Zn17W18TcN36 (Cm), (201) surface by r²SCAN (remark: perhaps lowered by a distortion) => γ_surf 1.96 J m⁻²
triclinic Pb5Ti5O14(010) (No. 1) by r2SCAN+U+rVV10 => γ_surf 0.96 J m⁻²
hexagonal CsNdS2(10-12) (No. 194) by r2SCAN+rVV10 => γ_surf 0.62 J m⁻²
monoclinic InV3O9(100) (No. 15) by r²SCAN => γ_surf 0.77 J m⁻²
fcc thorium(331) by r²SCAN => γ_surf 1.27 J m⁻²
pyrite-type magnesium ditelluride(201) by r²SCAN => γ_surf 0.42 J m⁻²
tetragonal Zr4SiAs(101) (No. 124) by r²SCAN => γ_surf 1.92 J m⁻²
hexagonal LaSm3(30-31) (No. 194) by r²SCAN => γ_surf 0.87 J m⁻²